We ran HSE on monoclinic TiPbGeO5 in C2/c and found that its strong-absorption onset (α = 10 μm⁻¹) is 3.816 eV, its reflectance R at λ = 589 nm is 15.33 %, its refractive index at 589 nm is 2.287, its optical extinction coefficient at a wavelength of 589 nm is 0.000, its refractive index at 193 nm is 2.303 and its optical extinction coefficient at a wavelength of 193 nm is 0.991.